Compound & Space group & Functional & Average volume per atom [Å³ per atom] \\
\hline
L12 Al$_3$Li & - & r2SCAN meta-GGA & 16.0 \\
MnLiNaO$_2$ & #115 & r2SCAN meta-GGA & 13.1 \\